Computed values

GdNiSi (space group I4_1md) / PBEsol+SOC / density of states within about 0.2 eV of the Fermi level: 0.736 states/eV per atom / largest spin moment on one atom: 6.777 μB / largest orbital moment on one atom, in size: 0.041 μB
Cs2MnI6 (space group Fm-3m) / PBEsol / lowest optical phonon at the zone centre (negative if imaginary): 28.85 cm⁻¹
AgF2 (space group Cmce), (010)-plane biaxial strain: +1.5%, cell clamped out of plane / optB88-vdW / density of states within about 0.2 eV of the Fermi level: 0.551 states/eV per atom
Cd4OTe3 (space group P3m1) / SevenNet-0 (machine-learned potential) / lowest optical phonon at the zone centre (negative if imaginary): -87.98 cm⁻¹
antiperovskite Sr3SnO (space group Pm-3m) / HSE06 / calculated smallest direct gap: 0.224 eV
FePd (space group Pm-3m) / vdW-DF-cx (remark: not the ground state) / volume: 13.6 Å³ per atom
chalcopyrite CuGaSe2, +1.6% isotropic strain within the (110) plane / HSE06 / onset of strong absorption (10 per μm): 2.647 eV / reflectance at 589 nm: 24.27 % / refractive index at 589 nm: 2.931 / extinction coefficient at 589 nm: 0.164 / refractive index at 193 nm: 2.381 / extinction coefficient at 193 nm: 1.679 [lab value: unstrained CuGaSe2 (I-42d): refractive index = 2.74 (single crystal, at 2480 nm, at 0.5 eV)]
NbVAu8Ag2 (space group P4/mmm) / PET-OMat-S (machine-learned potential) / bulk modulus: 123 GPa
ZrS2O8 (space group C2/m) / HSE06 / calculated smallest direct gap: 5.262 eV / median energy of the optical transitions: 12.69 eV
YNiS3 (space group Pnma), -3% isotropic strain within the (001) plane / PBEsol / density of states within about 0.4 eV of the Fermi level: 0.515 states/eV per atom / energy relative to the unstrained cell: 1.394 meV/atom / mean in-plane stress, positive in tension: -0.293 GPa
Ba2TiSnO6 (space group P4/mmm) / PBEsol / bulk modulus: 165 GPa
K2Te5 (space group C2/m) / LDA / bulk modulus: 26 GPa